Simulation summary

Ta$_3$Cu (space group #65), at 8 GPa
functional: DFT-LDA
density of states within about 0.2 eV of the Fermi level: 0.785 states/eV per atom
mean Fermi velocity: 4.416 10⁵ m/s

Fe6ZnSi (space group R-3m)
functional: r2SCAN meta-GGA
density of states within about 0.2 eV of the Fermi level: 0.881 states/eV per atom
spin polarisation near the Fermi level: -59.63 %
largest spin moment on one atom: 2.625 μB

ordered GaP$_{0.5}$As$_{0.5}$ (space group #123)
functional: vdW-DF3-opt2
density of states within about 0.2 eV of the Fermi level: 0.495 states/eV per atom
mean Fermi velocity: 7.591 10⁵ m/s

marcasite-type rhodium pernitride, [010] axis strained uniaxially by +1.6%
functional: DFT-LDA
density of states within about 0.2 eV of the Fermi level: 0.532 states/eV per atom